{"compound": "Y₈SbTe₄Se₃", "space_group": "#166", "system": "neutral selenium vacancy (VSe), simulation box of 32 atoms", "method": "HSE", "density of states within about 0.4 eV of the Fermi level [states/eV per atom]": 0.438}
{"compound": "ScW₅", "space_group": "#12", "method": "r2SCAN+rVV10", "density of states within about 0.4 eV of the Fermi level [states/eV per atom]": 0.663}
{"compound": "Ti₄VCrN₆", "space_group": "#12", "system": "neutral chromium-on-titanium antisite defect (Cr(Ti)) (site 2 of 2), simulation box of 24 atoms", "method": "r²SCAN", "remark": "doubtful", "density of states within about 0.4 eV of the Fermi level [states/eV per atom]": 0.365, "spin polarisation near the Fermi level [%]": -7.68, "net spin moment of the cell [μB]": 6.819, "largest spin moment on one atom [μB]": 2.395}
{"compound": "ZrTiTe3", "space_group": "P-1", "method": "r2SCAN+SOC", "density of states within about 0.4 eV of the Fermi level [states/eV per atom]": 0.634}